First-principles data

[r²SCAN] (001)-oriented trirutile Li2GeF6 surface, 8.8 Å thick film: electron affinity (EA) = 1.48 eV